DFT results

DFT-r2SCAN gives one N atom replacing one O atom in a-InGaZnO₄ at a reduced density of 4.75 g/cm³ (charge +1, as N bonded to an O, with O bonded to Zn at 1.97 Å, Zn at 2.10 Å, and N bonded to Zn at 2.02 Å, In at 2.14 Å, In at 2.19 Å) (remark: a learned potential made the glass) a O-N bond length of 1.522 Å, a highest harmonic wavenumber of the defect's atoms, with the host held of 766 cm-1, a Bader charge of that O of -0.90 e and a Bader charge of that N of -0.84 e.